crystal, symmetry, system, functional, remark, highest optical phonon frequency at Γ [cm-1]
WCo3Al2, P4/mmm, -1.5% (001) biaxial strain, HSE06, without LO-TO splitting, 434
Na2RuBr6, Fm-3m, -, r2SCAN, "doubtful: the run may have ended in a false, metastable or unconverged electronic or spin state; without LO-TO splitting", 238
InGa3P3Sb, P3m1, -, HSE06, without LO-TO splitting, 375
Al4PAs3, P-4m2, +1% (001) biaxial strain, r2SCAN, without LO-TO splitting, 430
AlGa2AsO7, Cm, -, SevenNet-0 (machine-learned potential), without LO-TO splitting, 951
YScN2, Pmmn, -, PET-OMat-S+D3(BJ) (machine-learned potential), without LO-TO splitting, 580
BeMg3SeTeS2, Cm, -, r2SCAN, without LO-TO splitting, 486
Sc3Ni2Ga, P4/mmm, -, HSE06, without LO-TO splitting, 286